Simulation summary

gaseous Mo(NH2NH)F4 was studied in ωB97X-D3(BJ), where its dipole moment equals 4.94 D.
gaseous Pt(OH)(acac) (name: (acetylacetonato)(hydroxo)platinum) was studied in ωB97M-V without VV10//ωB97X-D3(BJ), where its dipole moment equals 4.99 D.